orthorhombic Fe3PtPd2 (Cmmm), neutral point defect Pd_Fe (next to 4 Fe, 6 Pd and 2 Pt), 36-atom cell, μ_i = μ_i(pure element) / DFT (PBEsol) / E_form: 0.02 eV
triclinic AgPS4 (P-1) / r2SCAN+D3(BJ) / cell length a: 5.817 Å / b-axis lattice constant: 6.909 Å / lattice constant c: 7.728 Å